{"formula": "an O vacancy near the interface of amorphous HfO2 on amorphous In2O3", "case": "0.7 Å into the amorphous HfO2 from interface 2, total charge 0, reaction: the O vacancy + H2 → 2 H on its cations", "xc": "r²SCAN", "remark": "one path at one site in one model; the H2 is bound to the site; more than one step, with one saddle converged; not checked against measurements", "reverse barrier [eV]": 0.97}
{"formula": "capture of a free electron by vapor-phase TiCl4(PH3) with dissociation to TiCl4⁻ + PH3", "xc": "PBE0-D3(BJ)//ωB97X-D3(BJ)", "remark": "not checked against measurements", "thermochemical onset at 0 K [eV]": -2.59}